DFT results

- Si(111) with one H on each top Si atom, etch step (*Si)SiCl3 + Cl(g) → *Si• + SiCl4(g) (Cl• breaking the last Si-Si back bond; once the site has reacted with 2 HCl), 1.15 nm^2 surface supercell: HSE06-D3(BJ)//r2SCAN+rVV10 (remark: this method missed its lab check on barriers; a barrierless path may exist; its electronic state is in doubt; semilocal DFT tends to lower or remove radicals' barriers; the path was followed in a higher electronic state) forward activation barrier starting from the adsorbed reactant 0.50 eV, reverse activation energy from the adsorbed products 3.26 eV
- gas-phase electron-impact dissociative ionization e + IrO(OH)$_2$ → Ir(OH)$_2$⁺ + O + 2e: r2SCAN-D4//ωB97X-D3(BJ) (remark: not checked against measurements; includes a large, rough spin-orbit shift) minimum energy thermochemically required for the reaction at 0 K 13.77 eV
- removal of one neutral fluorine atom from SiF$_3$⁺ in vacuum to leave SiF$_2$⁺: ωB97M-V//ωB97X-D3(BJ) (remark: not checked against measurements) fragmentation energy at 0 K 6.06 eV
- amorphous 1:3:2 indium-gallium-zinc oxide, O atom (bonded to 3 Ga; 3.59 Å from the defect) at an O vacancy holding two H (charge 0; as two H on metals; the missing O was bonded to 1 In, 1 Ga and 2 Zn; nearest metals Zn at 1.7 Å, Ga at 1.9 Å, Zn at 2.3 Å, In at 2.4 Å and Zn at 3.5 Å): HSE06 on r2SCAN geometries (remark: such values missed their lab check; a learned potential made the glass) ¹⁷O C_Q 5.57 MHz
- cubic W (Im$\bar{3}$m), unsupported 0.73-nm-thick nanosheet with (111) faces, made, 8-atomic-layer-thick film: r2SCAN (remark: this method missed its lab check on elements' work functions; magnetic here, unlike the bulk, perhaps spuriously) Φ 4.32 eV
- OH-terminated α-cristobalite SiO$_2$(101) bearing 4.9 single Si–OH groups per square nanometer, C atom (in a molecule with no bond to the surface; bonded to 3 H and C) of intact adsorbed BuNH2, adsorbate coverage of 0.61 per nm²: r2SCAN ΔSCF on r2SCAN+rVV10 geometries (remark: its lab check passed, but had no case like this) C 1s XPS binding energy referred to the vacuum level of the surface before adsorption and calibrated to a single measured peak 290.25 eV
- wurtzite ZnO (P6$_3$mc), substitutional silver impurity at the zinc site (AgZn), spin-polarized, total moment 1 μB at charge state 0 and 0 μB at charge state -1: r2SCAN (remark: from an extrapolated curve; such values missed their lab check) E$_{rel}$ (q = 0, from the q = -1 geometry) 0.45 eV, Huang–Rhys factor on the q = 0 potential energy surface, starting from the q = -1 structure 20
- Ru(0001) (clean surface), triethylaluminium adsorbed on a full inhibitor layer of (dimethylamino)trimethylsilane (bound by SiMe3(NMe2) → SiC5H14N* + ½ H2; 1.9 per nm²), simulation cell cross-section 1.57 nm²: transition-state theory on r2SCAN+rVV10 (remark: not checked against measurements; the inhibitors move aside, over an unknown barrier; with estimated vibrations) k$_B$ T² d ln k$_{des}$/dT for molecular desorption at 250 °C 0.93 eV, log10 A (s⁻¹), molecular desorption, 250 °C 19.9, log10 of the molecular desorption rate constant in s⁻¹ at 150 °C 8.8, log10 of the molecular desorption rate constant in s⁻¹ at 250 °C 11.0, log10 of the molecular desorption rate constant in s⁻¹ at 350 °C 12.4
- O vacancy whose neighbors include 2 N in place of 2 O, near the interface of a-Al$_2$O$_3$ on a-InGaZnO$_4$, a-InGaZnO$_4$ side of interface 1, d = 0.2 Å: HISS (remark: one site in one model; a lower structure may be missing; includes a wider rearrangement of the stack; an unsure charge correction; not checked against measurements) passivation reaction energy (exothermic negative), chemical potentials from N$_2$ and O$_2$ molecules, Fermi level at midgap of amorphous InGaZnO$_4$ 5.77 eV
- an isolated pair of neutral Ca and Pb atoms, lowest electronic state found, relative to the separate atoms: scalar-relativistic CCSD(T) (remark: not checked against measurements; lacks spin-orbit coupling, which matters here) E$_{int}$ at R = 1 Å 194.7 eV, E$_{int}$ at R = 1.1 Å 131.9 eV, E$_{int}$ at R = 1.2 Å 90.84 eV, E$_{int}$ at R = 1.3 Å 63.08 eV, E$_{int}$ at R = 1.4 Å 44.00 eV, E$_{int}$ at R = 1.5 Å 30.82 eV
- EI fragmentation of gaseous Rh(NH$_3$) to Rh⁺ (Rh(NH$_3$) + e⁻ → Rh⁺ + NH$_3$ + 2e⁻): ωB97M-V//ωB97X-D3(BJ) (remark: not checked against measurements; an atom's spin-orbit lowering may be too small) minimum energy thermochemically required for the reaction at 0 K 8.15 eV
- gaseous InCl2, name: indium dichloride: binary-encounter-Bethe (BEB) theory on Hartree-Fock orbitals with an ωB97M-V threshold (remark: not checked against measurements) total electron-impact ionization cross section Q$_{ion}$(10 eV) 0.0906 Å², total electron-impact ionization cross section Q$_{ion}$(12 eV) 0.298 Å², total electron-impact ionization cross section Q$_{ion}$(15 eV) 1.65 Å², total electron-impact ionization cross section Q$_{ion}$(20 eV) 4.19 Å², total electron-impact ionization cross section Q$_{ion}$(30 eV) 7.16 Å², total electron-impact ionization cross section Q$_{ion}$(50 eV) 9.62 Å²